Computed values

Task: estimate the PBEsol on r²SCAN+rVV10 geometries result for a shorted capacitor of polar (Pca21) Hf0.5Zr0.5O2 (001) between W(110) electrodes (8 cation planes thick, ordered alloy, bcc W strained to fit the film, single domain, polarization counted from cubic fluorite, with Si in place of all the outermost cations at its top interface, polarized toward the top interface) (remark: not checked against measurements).
Answer: shift of the top interface's electron barrier from the stoichiometric interface's -0.59 eV